HfTaN2 [Pbcm], Br_i defect by r2SCAN → volume that one added Br atom takes up 30.3 Å³, change of the cell's net moment with one Br atom added 0.00 μB
Hf2RuAl3 [P63/mmc] by r2SCAN → volume 16.7 Å³/atom
karrooite (magnesium dititanate), Nb_Ti defect by the study of a defect in HSE06 (with r²SCAN's lattice and size correction) → defect's donor level by HSE06, below the conduction-band bottom 0.38 eV, defect's deepest level by HSE06, from the nearer band edge 0.38 eV
aluminum monosulfide [R3m] by r²SCAN+D4 → formation energy -1.01 eV/atom
Mn2B3 [Cmcm], without spin polarization by r2SCAN → computed band gap 0.00 eV
Ta3NbCo2 [Imma] by r2SCAN (remark: the magnetic order is undecided) → largest atomic moment 1.20 μB, magnetisation 0.00 T, size of the spin polarisation at Fermi level 0.00 %, lead of parallel spins over the best other order 0.0 meV per magnetic atom
(212)-oriented GdHfRh2 surface [P4/mmm] by r2SCAN → surface energy 1.51 J/m2
V5Ge3B [P63/mcm] by r2SCAN → magnetic moment 0.00 μB/atom
(211)-oriented Ta2WGa2 surface [P4/mbm] by r2SCAN → surface energy 2.16 J/m2
(001)-oriented Pr2Co2Al surface [Immm], without spin polarization by PBEsol → work function 2.40 eV
CaZn2F6 [P-31m] by r²SCAN+rVV10 → density 4.10 g/cm³, energy above competing phases 24 meV/atom, cohesive energy 4.34 eV/atom
Ba16LaMn7O32 [C2/m] by r²SCAN+U, from the elastic constants → longitudinal sound speed of a polycrystal 5.14 km/s, shear sound speed of a polycrystal 2.83 km/s, Debye temperature from the elastic constants 377 K
hexagonal ditungsten trinitride by r2SCAN → magnetic moment 0.00 μB/atom
BaZn2O3 [Immm] by HSE06 → computed band gap 3.18 eV
Ba7MgRu16O48 [P31m] by r2SCAN → density 5.25 g/cm³, energy above competing phases 28 meV/atom, cohesive energy 5.14 eV/atom
Ba2BiTaO6 [C2/m] by r2SCAN → bulk modulus 137 GPa
(11-20)-oriented Nd3MgIn2 surface [P-3m1] by r2SCAN → work function 3.33 eV
Y5W2O12 [C2/m], neutral v_O defect by r2SCAN → change of the net moment by a vacancy 0.00 μB
Ti3Cu2 [I4/mmm] by r²SCAN+rVV10 → volume 14.6 Å³/atom
(130)-oriented Zr3ZnN surface [Cmcm] by r2SCAN → adsorption energy of F by r2SCAN -2.893 eV
(111)-oriented La2Zn3Ga5 surface [P-4m2] by r2SCAN → surface energy 1.09 J/m2
(101)-oriented Tl2Mg3Cl8 surface [C2/m] by r²SCAN+rVV10 → surface energy 0.27 J/m2
Tl2CdGeTe4 [I-42m] by HSE06 → computed least direct gap 1.01 eV, computed band gap with spin-orbit coupling 0.82 eV, density 6.96 g/cm³, energy above competing phases 0 meV/atom
Cu2O [Pn-3m] by HSE06 → magnetic moment 0.00 μB/atom